r²SCAN run on MnCu4In(21-30) surface (space group P63mc, #186) finished: E_surf = 1.5 J/m2